DFT results

formula, system, method, remark, minimum in-plane principal strain applied to the electrode to match the film (positive for tension) [%], upper principal value of the electrode's lattice-mismatch strain when fitted to the film (positive if stretched) [%]
t-PbZr0.5Ti0.5O3(001) (space group P4mm) between Co-terminated CoAl(001) electrodes in short circuit, "17 cation planes thick, ending in (Zr,Ti)O2, ordered alloy, CsCl-type CoAl strained to fit the film, abrupt single-domain model", r2SCAN+rVV10, not checked against measurements, 0.1, 0.1